DFT results

SrMgAlSn2 (I-4m2); r²SCAN+SOC; DOS within ~0.4 eV of E$_{F}$: 0.340 states/eV per atom
stannite-type Cu$_{2}$CdSiTe$_{4}$, zinc-on-copper substitution, 1 of 8 replaced; AM05 (remark: doubtful: it includes the strain energy of another functional's geometry); substitution energy E$_{sub}$: 0.08 eV
(11$\bar{2}$0) trigonal Ag$_{2}$Al$_{7}$ surface (P$\bar{3}$1m, no. 162), t$_{film}$ = 7.6 Å; r2SCAN; work function φ: 4.22 eV
chalcopyrite CuInTe$_{2}$, molybdenum-on-copper substitution, 1 of 8 replaced; r2SCAN; unit-cell edge length a: 6.279 angstrom; lattice constant c: 12.52 angstrom; ⟨d$_{NN}$⟩ (dopant site, 4-fold coordination): 2.609 angstrom; lattice volume change on a per-atom basis: 1.842 %
rhombohedral Hf$_{4}$Ti$_{3}$C$_{2}$N$_{5}$ (R3m, no. 160); MS0; DOS within ~0.4 eV of E$_{F}$: 0.298 states/eV per atom
(100) tetragonal Zn$_{4}$STe$_{3}$ surface (I$\bar{4}$2m, no. 121), t$_{film}$ = 11.8 Å; HSE06; ionisation energy: 5.07 eV
tetragonal LiRaAgAs$_{2}$ (I$\bar{4}$m2, no. 119), neutral radium vacancy, pure-element reservoirs, 25-atom supercell; HSE06 (remark: doubtful: it includes the strain energy of another functional's geometry); defect formation energy: 3.43 eV
MgPdGa, thin film exposing the (10$\bar{1}$0) face, ca. 8 Å thick, in the ordered crystal's own setting, outermost Ga sites occupied by In; HSE06; calculated bandgap energy: 0.00 eV
Ba2Ca2SbBiS (I4mm), N substituting for S, 1 in 5; SevenNet-l3i5 (machine-learned potential); substitution energy E$_{sub}$: 1.59 eV
trigonal InAl$_{5}$N$_{3}$P$_{3}$ (P3m1, no. 156), neutral phosphorus vacancy (next to 1 Al and 3 In), pure-element reservoirs, 48-atom supercell; LDA (remark: doubtful: it includes the strain energy of another functional's geometry); defect formation energy: -0.48 eV
orthorhombic Ti$_{6}$Cu$_{4}$In$_{5}$Pb (Amm2, no. 38); HSE06; DOS within ~0.4 eV of E$_{F}$: 0.443 states/eV per atom
Pd2Au2Al (I4/mmm), (001) surface, 9.0 Å film; PBEsol; work function φ: 5.12 eV
ScRhAs (P-62m), (10-10) surface, 11.4 Å film; HSE03 (remark: doubtful: it includes the strain energy of another functional's geometry); γ$_{surf}$: 1.65 J m-2
body-centered cubic Au, cobalt substitutional, 6.25% Co substitution; SCAN (remark: doubtful: the run may have ended in a false, metastable or unconverged electronic or spin state); DOS within ~0.4 eV of E$_{F}$: 0.509 states/eV per atom; degree of spin polarisation around E$_{F}$: -44.64 %; net μ$_{spin}$ per cell: 1.819 Bohr magnetons; maximum atom-resolved spin moment: 2.071 Bohr magnetons
monoclinic Cu$_{5}$Sb (C2/m, no. 12), arsenic-on-antimony substitution, 1 of 6 replaced; HSE06 (remark: doubtful: it includes the strain energy of another functional's geometry); substitution energy E$_{sub}$: -0.03 eV
SrCuP (P-6m2), (11-20) surface, 14.1 Å film; HSE06 (remark: doubtful: it includes the strain energy of another functional's geometry); γ$_{surf}$: 0.91 J m-2
tetragonal Mg$_{7}$Sn (I4/mmm, no. 139); r2SCAN; cell volume per atom: 22.5 A^3/atom
monoclinic Y$_{5}$Ir$_{2}$O$_{12}$ (C2/m, no. 12); PBEsol; average distance between Ir and its 6 nearest neighbours: 1.966 angstrom
(010) orthorhombic CsBeBr$_{3}$ surface (Cmc2$_{1}$, no. 36), t$_{film}$ = 14.2 Å; r2SCAN; γ$_{surf}$: 0.09 J m-2
SrVZnF6 (P312), (11-20) surface, 5.4 Å film; HISS; net spin moment: 0.33 μB per atom
monoclinic Mo$_{3}$S$_{2}$Se$_{3}$Te (Cm, no. 8), free-standing 2D crystal, 1-layer slab; rev-vdW-DF2; electron band mass: 0.55 mₑ
monoclinic MgZnBi (C2/m, no. 12); rVV10; unit-cell edge length a: 8.250 angstrom; b-axis length: 4.950 angstrom; lattice constant c: 7.415 angstrom; density: 6.554 g cm⁻³; mean nearest-neighbour (NN) spacing: 2.757 angstrom; conventional unit-cell parameter β: 91.74 deg
Pt2AuZn6 (C2/m), Al substituting for Zn (next to 3 Au, 4 Pt and 5 Zn), 1 in 24; r2SCAN; DOS within ~0.4 eV of E$_{F}$: 0.254 states/eV per atom
monoclinic RaPtBr$_{2}$Cl$_{4}$ (C2, no. 5); PBEsol; harmonic mean of the directional hole effective masses: 1.639 mₑ; enthalpy of mixing ΔH$_{mix}$ from the R$\bar{3}$m end members RaPtCl$_{6}$ and RaPtBr$_{6}$: 7.859 meV atom⁻¹